Simulation summary

- Sn4SiCGe4 (space group P1), +1% biaxial strain in the (001) plane, other dimensions held: HSE06 hybrid DFT calculated smallest direct gap 0.223 eV
- Ga2N4ScY (space group I-4m2): r2SCANh calculated band gap 2.62 eV